Simulation summary

The (11-20) face of Ra$_2$AsI in R-3m (slab thickness = 4.9 Å) was studied in r²SCAN+D3(BJ)-ATM, where its ionization energy equals 3.00 eV.
The (001) surface of ScSe2 in C2/m (15.7 Å film) was studied in PBEsol, where its ionization energy equals 5.00 eV.